Computed values

When Ca$_3$IrIn$_3$Ge$_2$ (10$\bar{1}$0) (P$\bar{6}$2m) (19.0 Å thick layer) is calculated with PBEsol, the E$_{surf}$ is 0.97 J m-2. We ran PET-MAD-S 1.6+D3(BJ) (machine-learned potential) on CdInAsS (11$\bar{2}$0) (R3m) (6.3 Å thick layer) and found that its E$_{surf}$ is 0.66 J m-2.